Simulation summary

formula	symmetry	case	theory	remark	surface energy σ [J/m²]
Sr4CaO5	I4/m	(110) surface, 11.3 Å film	r2SCAN+D4	-	1.09
RuInO4	P2/c	(010) surface, 11.4 Å film	DFT-HSE06	not the ground state	0.86
Al2 Ga3 N1 P4	Cm	(010)-oriented surface, 7.5 Å thick	DFT-HSE06	-	0.81
α-GaF$_{3}$	-	(10$\bar{1}$0)-oriented surface, 4.3 Å thick	DFT-PBEsol	doubtful: the cells may differ in a second way, such as a distortion that only some of them made, so their differences needn't come from the stated change	0.41
LaScNiP2	P63mc	(10-10) surface, 6.9 Å film	DFT-r2SCAN	-	1.62
Ag3 In1 Zn3	P6$_{3}$/m	(0001)-oriented surface, 9.3 Å thick	DFT-HSE06	doubtful: it includes the strain energy of another functional's geometry	0.70
PbZrF6	Cmme	(110) surface, 12.5 Å film	DFT-HSE06	-	0.26
Au5 Cu1	P$\bar{6}$2m	(10$\bar{1}$0)-oriented surface, 17.0 Å thick	WC	doubtful: it includes the strain energy of another functional's geometry	1.19
Ba1 Mn1 O6 Pt1	P312	(11$\bar{2}$0)-oriented surface, 7.7 Å thick	DFT-PBEsol	doubtful	0.93
AuTlS2	P4/mbm	(100) surface, 7.4 Å film	DFT-HSE06	-	0.10
C5 Mo2 Si3	Imm2	(010)-oriented surface, 7.6 Å thick	DFT-PBEsol	-	1.44
Sc1 Zr7	Immm	(010)-oriented surface, 9.8 Å thick	HISS	doubtful: it includes the strain energy of another functional's geometry	2.03
ordered Sr$_{0.5}$Ca$_{0.5}$TiO$_{3}$	I$\bar{4}$2m	(100)-oriented surface, 10.8 Å thick	TPSS	doubtful: it includes the strain energy of another functional's geometry	0.99
Al1 As3 In2	P6$_{3}$mc	(10$\bar{1}$0)-oriented surface, 10.9 Å thick	DFT (LDA)	doubtful: it includes the strain energy of another functional's geometry	0.60
Pd1 Te1	R3m	(11$\bar{2}$0)-oriented surface, 16.6 Å thick	SevenNet-l3i5 (machine-learned potential)	-	0.28
NaO	Cmce	(110) surface, 8.6 Å film	MACE-MPA-0 (machine-learned potential)	-	0.49
Al1 La1 O6 W1	P312	(11$\bar{2}$0)-oriented surface, 5.1 Å thick	DFT-r2SCAN	-	0.99
Al3 Cu1 Ni1	R3m	(11$\bar{2}$0)-oriented surface, 6.9 Å thick	DFT (LDA)	doubtful: it includes the strain energy of another functional's geometry	1.52
B2 PtAl	Pm$\bar{3}$m	(110)-oriented surface, 4.3 Å thick	vdW-DF-cx	doubtful: it includes the strain energy of another functional's geometry	1.50
Co1 Cu1 P2 Sr2	P$\bar{6}$m2	(11$\bar{2}$0)-oriented surface, 5.9 Å thick	DFT-PBEsol	-	1.13
C1 N4 Sc5	I4/m	(001)-oriented surface, 9.0 Å thick	DFT-PBEsol	-	1.39
ordered K$_{0.5}$Na$_{0.5}$CdSb	P$\bar{3}$m1	(11$\bar{2}$0)-oriented surface, 7.2 Å thick	PBEsol+D3	doubtful: it includes the strain energy of another functional's geometry	0.64
Au1 Nb4	C2/m	(100)-oriented surface, 13.4 Å thick	DFT (LDA)	doubtful: it includes the strain energy of another functional's geometry	3.49
Mg1 Pt2 Ta1	P4/mmm	(110)-oriented surface, 10.1 Å thick	DFT-r2SCAN	-	2.06